Computed values

a-InGaZnO<sub>4</sub> (low density, 5.24 g/cc), O atom (bonded to 2 In and 1 Ga; 3.45 Å from the defect) at interstitial H (charge -1; as H on metal; nearest metals Zn at 1.8 Å, In at 1.9 Å, Zn at 2.7 Å, Ga at 2.7 Å and In at 2.8 Å)
functional: HSE06 on r2SCAN geometries
remark: such values missed their lab check; a learned potential made the glass; usually not the lowest form at this charge; includes a lasting rearrangement of the glass
C_Q(¹⁷O): 5.69 MHz